Computed values

compound & space group & system & theory & remark & result \\
\hline
polar orthorhombic (space group No. 29, Pca2_1) ZrO$_{2}$ containing Mo on 12.5% of cation sites and compensating cation-site vacancies on 6.25% of cation sites & - & relaxed lattice parameters and positions (zero stress), one Zr$_{26}$Mo$_{4}$O$_{64}$ SQS, no configurational averaging & LDA & - & mean strain-clamped static permittivity, electronic plus ionic 29.0; static dielectric constant along the long a axis at fixed strain 22.9; ε$_{22}$^S (static) 31.1; static dielectric tensor component ε$_{33}$ at fixed strain, with 3 along the polar axis c 32.9 \\
a rearranged form of amorphous InGaZnO4 with OH, after replacing 3.4 OH per nm² by Cl & - & 1.16 nm² cell & RPBE//r²SCAN+rVV10 & a rebuilt layer, which a real surface needn't reach; one patch of a glass that a learned potential made & vacuum level shift relative to the unmodified surface, referenced to the electrostatic potential deep in the slab 0.77 eV \\
freestanding (110)-oriented monoclinic ZrO$_{2}$ (P21/c) thin film with a thickness of 8 cation layers & - & bare 2×1 slab & r²SCAN on r²SCAN+rVV10 geometries & not checked against measurements & surface energy per unit area (mean of both faces) 1.5 J/m²; E$_{rel}$ (reference: bulk monoclinic P21/c) 448.4 meV per cation; vacuum-level difference ΔE$_{vac}$ between the two sides (absolute value) 0.00 eV \\
the reaction CHC* → CH* + C* on Ru/Si-terminated CsCl-type RuSi(110) & - & - & rev-vdW-DF2 & a much lower path may exist & C–C separation in the transition state of the bond undergoing scission 1.97 Å; ν‡ (magnitude of the imaginary frequency, fixed slab) 270 cm⁻¹; q$_{ads}$(TS), net Bader charge -2.40 e; ZPE correction to the forward barrier -0.05 eV \\
SrZn$_{11}$ & I4$_{1}$/amd, No. 141 & r2SCAN-optimized geometry & LAK & - & resistivity–mean free path product for transport along a, constant-λ approximation 23.3 ×10⁻¹⁶ Ω m²; c-axis ρ₀λ figure of merit in the constant-mean-free-path approximation 27.5 ×10⁻¹⁶ Ω m²; product of bulk resistivity and electron mean free path ρ$_{0λ}$ (constant λ, conductivity averaged over directions) 24.5 ×10⁻¹⁶ Ω m² \\
Ti-substituted ZrO$_{2}$ with the tetragonal P42/nmc structure and an Ti cation fraction of 12.5% & - & lattice-matched to the polar phase's (001) plane under 0% biaxial strain, own minimum-energy orientation, cation disorder from a single Zr$_{28}$Ti$_{4}$O$_{64}$ SQS & r²SCAN+rVV10 & not checked against measurements; the tetragonal cell is distorted, and is tetragonal only on average & mean electronic dielectric constant 5.20 \\
wurtzite CdSe & P6$_{3}$mc, No. 186 & molybdenum interstitial & r²SCAN+rVV10 & - & distance between Mo and its nearest neighbor Se in the +3 charge state 2.74 Å; distance between Mo and its nearest neighbor Se in the +2 charge state 2.76 Å; distance between Mo and its nearest neighbor Se in the +1 charge state 2.80 Å \\
gaseous SbMe2(NHMe) & - & name: dimethyl(methylamido)antimony & ωB97M-V without VV10//ωB97X-D3(BJ) & - & molecular dipole moment 0.85 D \\
reaction CuI* + H* → Cu* + HI* on Al-terminated θ-CuAl2(001) & - & - & RPBE//rev-vdW-DF2 & a lower path, on which other bonds change too, may exist; only an estimate, as no saddle converged & ΔE‡ from the separately adsorbed reactants 1.76 eV \\
arsenic-substituted Al$_{0.75}$Sc$_{0.25}$N in the wurtzite structure at an anion-site concentration of 8.33% & - & relaxed lattice parameters and positions (zero stress), one Al$_{36}$Sc$_{12}$N$_{44}$As$_{4}$ SQS, no configurational averaging & r²SCAN+rVV10 & - & volume/cation 23.81 Å³; axial ratio c/a 1.531; average internal cell parameter u, in units of c 0.3960 \\
H$_{2}$S(ads) on Si$_{0.5}$Ge$_{0.5}$(100)-(2×1)-H, with two H per dimer, one on each atom & - & molecularly adsorbed at 0.82 per nm² & r²SCAN+rVV10 & one random arrangement of the alloy & shortest nonbonded S···H distance between adsorbate S and surface H 2.84 Å; largest change in sulfur-hydrogen bond length on adsorption 0.003 Å \\
InAs & F$\bar{4}$3m, No. 216 & H interstitial at the (111) CTB, rotation twin, q = +1 & HSE06 on r²SCAN geometries & not checked against measurements & minimum segregation energy over sites in the planar fault, for the side of the polar fault on which the defect has the lower energy, negative if bound to the fault -0.023 eV \\
single Mo adatom on one pseudomorphic layer of Ir grown on Rh(111) & - & - & PBEsol & the added element's arrangement is assumed & closest Ir separation at the diffusion saddle point (lowest-barrier hop) 2.28 Å; adatom height at the transition state of the easiest hop, relative to the clean surface's outermost atom 1.78 Å; Bader charge at the saddle point of the lowest-barrier hop 0.76 e; Hirshfeld spin moment (absolute value) of the diffusing adatom at the top of the lowest hopping barrier 0.00 μB \\
polar orthorhombic (Pca21) ZrO2 with Ge on 6.25% of the cation sites & - & (001) film at 0% biaxial strain, one quasi-random Zr30Ge2O64 cell, single domain, axis 1 the long one and 3 along the polarization as counted from fluorite & r2SCAN & not checked against measurements & elastic tensor component C$_{44}$ 77 GPa; elastic tensor component C$_{55}$ 52 GPa; elastic tensor component C$_{66}$ 93 GPa \\
SiH$_{2}$Cl adsorbed on the Si-terminated NbSi$_{2}$(10$\bar{1}$2) surface pre-covered by 5.2 I nm⁻² & - & in-plane cell area 1.53 nm² & rev-vdW-DF2 & - & nearest-neighbor distance from adsorbate Si to surface Si 2.36 Å; d_Si–H of the adsorbed species 1.49 Å; d_Si–Cl of the adsorbed species 2.09 Å \\
Ru$_{2}$Al$_{3}$ & I4/mmm, No. 139 & ruthenium interstitial & r²SCAN + transition-state theory with r²SCAN vibrations & this method missed its lab check on diffusion in compounds; a lower path may exist; uses lower magnetic states in which it wasn't relaxed & lg D of the defect itself, ⊥ c, 300 °C, D in cm² s⁻¹ -5.4 \\
H at the (10$\bar{1}$1)[1$\bar{2}$10] symmetric tilt grain boundary in hcp Ru & - & interstitial solute, 2.53×10¹⁴ atoms/cm² & LAK + Landauer transport & the same calculation in r2SCAN missed its lab check on pure metals' clean boundaries & additional specific resistance due to the solute 0.019 fΩ m²; area-specific resistance 0.306 fΩ m²; ⟨R⟩, average electron reflection probability 33.3 %; Landauer–Büttiker conductance per unit area 1.087 ×10¹⁵ S/m² \\
the reaction acac* + O* → CH3C(O)CHC(CH2)O* + OH* on Mo(111) & - & acac: acetylacetonate & harmonic transition-state theory on optB88-vdW//rev-vdW-DF2 & the same calculation in rev-vdW-DF2 missed its lab check on barriers & base-10 logarithm of the per-site forward rate constant in s⁻¹ at 200 °C and unit coverages 4.9; base-10 logarithm of the per-site forward rate constant in s⁻¹ at 300 °C and unit coverages 6.2; base-10 logarithm of the per-site forward rate constant in s⁻¹ at 400 °C and unit coverages 7.1; log10(k$_{rev}$/s⁻¹) at 300 °C, per site at unit coverages 7.8 \\
otherwise H-covered Ge(001)-2×1 & - & reaction Si2H6(g) → Si2H5* + H* (dissociative adsorption; Si2H5 goes to the Ge atom and H to the Sn atom) at the two atoms of one dimer (bare Ge and bare Sn), 2.56 nm² cell & transition-state theory on rev-vdW-DF2//r²SCAN+rVV10 & r2SCAN+rVV10 missed its lab check on barriers; a lower path may exist & base-10 logarithm of the per-site rate (s⁻¹, per free site) of barrier crossing from the gas at 1 Torr and 300 °C -1.8; base-10 logarithm of the per-site rate (s⁻¹, per free site) of barrier crossing from the gas at 1 Torr and 400 °C -1.2; base-10 logarithm of the per-site rate (s⁻¹, per free site) of barrier crossing from the gas at 1 Torr and 500 °C -0.8; log10[k(300 °C)/s⁻¹], starting from the adsorbed state 5.8; log10[k(400 °C)/s⁻¹], starting from the adsorbed state 6.8; log10[k(500 °C)/s⁻¹], starting from the adsorbed state 7.5 \\
formation of MoOBr$_{2}$ and CO$_{2}$ from MoO$_{2}$Br$_{2}$ and CO by gas-phase O-atom transfer & - & - & r²SCAN-D4//ωB97X-D3(BJ) & the same calculation in ωB97M-V missed its lab check on activation energies & enthalpy of activation at 298 K (singlet pathway, from separated reactants) 90.8 kJ/mol \\
fcc Cu & - & copper-vacancy-assisted migration of copper-site titanium, path: the lowest for long-range travel & r2SCAN & a rival form or path lies close; the same calculation in PBEsol missed its lab check & lowest principal component of the activation elastic dipole tensor, transition state minus the orientation average of the ground state (positive if the crystal expands) -1.2 eV; second-largest eigenvalue of the migration dipole tensor P$_{sad}$ − ⟨P$_{gs}$⟩, ground state averaged over its orientations, positive sign for dilation 1.0 eV; largest eigenvalue of ΔP$_{ij}$ = P$_{ij}$(saddle) − ⟨P$_{ij}$(ground state)⟩ averaged over orientations (positive for lattice expansion) 6.3 eV \\
one In atom on suspended single-layer 1T-HfS$_{2}$ with a closest-spaced pair of V_S, one per face & - & adsorption configuration, supercell of 46 atoms excluding the adatom & r²SCAN+rVV10 & the spin state depends on the k-mesh & E$_{HOMO}$ vs. vacuum level on the side with the atom -4.88 eV; LUMO energy relative to the vacuum level on the atom's side -4.76 eV \\
ordered Hf$_{0.5}$Zr$_{0.5}$O$_{2}$ & Pc, No. 7 & hydrogen interstitial, polar orthorhombic phase, Hf and Zr in alternate (001) planes, charge 0, spin 1/2, about C1 symmetry, nucleus: O with 2 Zr at 2.12 to 2.29 Å and 2 Hf at 2.13 to 2.20 Å, 2.29 Å from the atom with the most spin & r²SCAN on HSE06 geometries & this charge is never the stable one & C$_{Q}$(¹⁷O) -1.25 MHz; ∫(ρ↑ − ρ↓) dV over the atom's Voronoi cell 0.029 electrons \\
gas-phase ion-pair formation e⁻ + Hguan → CH3CHNHC(N(CH3)2)NCH(CH3)2⁺ + CH3⁻ + e⁻ & - & parent molecule: N,N'-diisopropyl-N'',N''-dimethylguanidine & PBE0-D3(BJ)//ωB97X-D3(BJ) & not checked against measurements & thermochemical onset at 0 K 8.96 eV \\
Mo/N-terminated β-Mo$_{2}$N(001) with adsorbed Mo(NH)Cl$_{3}$ & - & - & rev-vdW-DF2 & this method missed its lab check; the program warned about an electronic state & formation energy referenced to solid Mo and gas-phase HCl, NH$_{3}$ and H$_{2}$ -5.48 eV \\
the reaction Al(CH3)2BrCl* → Al(CH3)2Cl* + Br* on Al-terminated Al3Ti(110) & - & - & optB88-vdW//rev-vdW-DF2 & the same calculation in rev-vdW-DF2 missed its lab check & transition-state energy relative to the adsorbed reactant 0.52 eV \\
fluorinated α-Al$_{2}$O$_{3}$(0001) [15.3 bridging F nm⁻², 4.4 O nm⁻² → 2 F each] & - & surface area of 1.37 nm² per cell & r²SCAN+rVV10 & a rebuilt layer, which a real surface needn't reach & initial mean Bader charge of surface Al later bonded to 1 added F 2.60 e; Q$_{Bader}$ (mean, after modification) of surface Al bonded to 1 added F 2.61 e; mean back-bond length before the modification step for surface aluminum that takes up 1 added F (only bonds to fluorine and oxygen that remain intact) 1.911 Å; average length of intact back bonds to F and O after modification, for surface Al bonded to 1 added F 1.890 Å \\
silanol-terminated SiO$_{2}$ (α-cristobalite, (101) face) with 4.9 single ≡Si–OH sites per nm² & - & Mg atom (bonded to 7 C, and to O of the surface) of intact adsorbed MgCp2, at a coverage of 0.61/nm² & PBEsol ΔSCF on r²SCAN+rVV10 geometries & not checked against measurements; partly dissociated, with a bond stretched by over 18% & core-level Mg 2p3/2 binding-energy shift (relative to Mg bonded to 10 C in gaseous MgCp2) -0.29 eV \\
ligand-exchange channel leading from Si(CH$_{3}$)$_{3}$(N(CH$_{3}$)$_{2}$) + Si$_{2}$H$_{6}$ to SiH(CH$_{3}$)$_{2}$(N(CH$_{3}$)$_{2}$) + CH$_{3}$SiH$_{2}$SiH$_{3}$ in the gas phase & - & - & r²SCAN-D4//ωB97X-D3(BJ) & not checked against measurements & enthalpy of activation at 298 K (singlet pathway, from separated reactants) 262.2 kJ/mol \\
SiGe (space group F-43m) doped with 8.7×10²⁰ cm⁻³ B occupying 3.7% of the Si sublattice & - & ordered alloy, neutral dopants in a periodic supercell, undoped r2SCAN lattice parameters & r2SCAN & the same calculation in HSE06 missed its lab check & SOC correction to m*$_{opt}$ for the undoped host with rigid bands filled to the same hole density 8 % \\
TaCl$_{5}$ on a clean silicon (100) surface, p(2×2) reconstruction with asymmetric (buckled) dimers & - & molecularly adsorbed at 0.85 per nm² & r²SCAN+rVV10 & partly dissociated, with a bond stretched by over 18%; at best metastable, as a reacted form is lower in r2SCAN+rVV10 & net atoms-in-molecules (Bader) charge on the adsorbate -0.71 e; vacuum level shift ΔE$_{vac}$ due to adsorption -0.22 eV \\
TiO$_{2}$ (rutile) & - & Cc-symmetry film with +3% equibiaxial strain in the (111) plane & PBEsol & not checked against measurements & lowest Γ-point optical phonon frequency (24-atom cell, no LO-TO splitting) 50 cm⁻¹; maximum optical phonon frequency at Γ (24-atom cell, LO–TO splitting neglected) 770 cm⁻¹ \\